When a struck Si lattice atom in cubic Si [Fd-3m] (bonded to 4 Si, 144-atom cell at 0 K, kicked about 3° off [210], 38° from pointing at a bonded neighbour, on a line that passes 1.4 Å from the Si atom 3.6 Å ahead, one trajectory after a recoil of 17.2 eV) is calculated with r2SCAN molecular dynamics (remark: from the last frame, without relaxing), the number of vacant Si sites left is 1, the number of atoms left out of place (interstitial, shifted or on another element's site) is 1, the number of atoms that took a like atom's site is 2 and the final distance of the struck atom from its site is 4.4 Å.